compound  system  functional  remark  result
(001)-oriented polar orthorhombic Hf0.5Zr0.5O2 film (space group Pca2_1) between two short-circuited RuAl(110) electrodes  film 8 cation planes thick, ordered alloy, RuAl (CsCl type) coherently strained to the film, abrupt single-domain model, polarization relative to cubic fluorite, top interface with 1/2 N added per outermost cation, polarized away from the top interface  r2SCAN+rVV10  not checked against measurements  P⊥ (E = 0, mid-film structure, vs. cubic fluorite) 53.5 μC cm⁻²; displacement field D in the middle of the film 53.3 μC cm⁻²; perpendicular strain ε⊥ at the centre of the film, measured from bulk with the same in-plane lattice -0.1 %; mean bulk cation–anion polar displacement along the out-of-plane direction 0.29 Å
a shorted capacitor of polar (Pca21) HfO2 (111) between Ag(111) electrodes  6 cation planes thick, fcc Ag strained to fit the film, abrupt single-domain model, polarization counted from cubic fluorite  r2SCAN+rVV10  not checked against measurements; the electrode is strained by up to 7.0%; an electrode reconstructed  P⊥ (E = 0, mid-film structure, vs. cubic fluorite) 26.3 μC cm⁻²; displacement field D in the middle of the film 24.5 μC cm⁻²; perpendicular strain ε⊥ at the centre of the film, measured from bulk with the same in-plane lattice 0.1 %
wurtzite-phase Al0.86Sc0.14N (0001) layer between two grounded Ta-terminated TaN (111) contacts  8 cation planes in the film, cation-ordered with zigzag chains of the minority species, lattice mismatch taken up by straining the rock-salt TaN, sharp-interface monodomain model  r2SCAN+rVV10  not checked against measurements; an electrode reconstructed  out-of-plane zero-field polarization of the structure at the film center, relative to the layered hexagonal phase 123.9 μC cm⁻²; displacement field D in the middle of the film 124.3 μC cm⁻²; perpendicular strain ε⊥ at the centre of the film, measured from bulk with the same in-plane lattice -0.1 %
ferroelectric o-phase (Pca21) ZrO2 (001) layer between two grounded Ti-terminated TiN (111) contacts  8 cation planes thick, rock-salt TiN strained to fit the film, abrupt single-domain model, polarization counted from cubic fluorite, with 1/2 F added for each outermost cation at its top interface, polarized toward the top interface  r2SCAN+rVV10  not checked against measurements  P⊥ (E = 0, mid-film structure, vs. cubic fluorite) 52.9 μC cm⁻²; displacement field D in the middle of the film 52.8 μC cm⁻²; perpendicular strain ε⊥ at the centre of the film, measured from bulk with the same in-plane lattice -0.1 %; mean bulk cation–anion polar displacement along the out-of-plane direction 0.29 Å